Computed values

Task: estimate the DFT (r2SCAN) result for VW (Pm-3m, #221).
Answer: elastic shear modulus 60.3 GPa, Young's modulus E 168 GPa, Poisson's ratio ν 0.39, density ρ 13.5 g/cm^3, inverse volume compressibility 259 GPa and universal anisotropy index A^U 0.76

Task: estimate the DFT (r2SCAN) result for Fr2TlF4 (I4/mmm, #139).
Answer: average volume per atom 24.2 Å³/atom

Task: estimate the hybrid DFT (HSE06) result for MnInGaO4 (Imma, #74).
Answer: max abs(m) in Mn atomic spheres 4.25 μB

Task: estimate the r²SCAN+rVV10 result for CdC2H3PO3·H2O (Pmn21).
Answer: bulk modulus B_0 20 GPa

Q: What does r²SCAN+rVV10 give for Ca3MgP (P21/m, #11)?
A: The average volume per atom is 30.1 Å³/atom.

Task: estimate the DFT (r2SCAN) result for Au4SnSb3 (Pm-3m, #221).
Answer: density of states at the Fermi level with spin-orbit coupling 0.42 per eV per atom

Q: What does DFT (r2SCAN) give for ScRuRhSi (F-43m, #216)?
A: The average QTAIM charge of Sc is 1.51 e, the average QTAIM charge of Ru is -0.81 e, the average QTAIM charge of Rh is -0.92 e and the average QTAIM charge of Si is 0.21 e.

Task: estimate the DFT (r2SCAN) result for YRhSn (Pnma, #62).
Answer: spectral reflectance R(λ) at 450 nm 42 %, spectral reflectance R(λ) at 550 nm 47 %, spectral reflectance R(λ) at 633 nm 47 % and spectral reflectance R(λ) at 650 nm 46 %